Calculated properties

compound, symmetry, case, method, remark, highest long-lived on-site d-electron moment in the paramagnetic (PM) phase [μB], largest instantaneous d-electron local moment [μB], effective mass enhancement
NbSnS2Se2, "R3m, rhombohedral", under 3 GPa, PBEsol+DMFT, -, 0.299, 1.709, 1.167
RhCo2Ir2Al5, "P4/mmm, tetragonal", -, PBEsol+DMFT, -, 0.246, 1.349, 1.446
Ti2ReIr2CoAl2, "P-4m2, tetragonal", -, PBEsol+DMFT, -, 0.290, 1.524, 1.374
Ru4CoAl3, "P4/mmm, tetragonal", -, PBEsol+DMFT, not the ground state, 0.880, 1.644, 1.732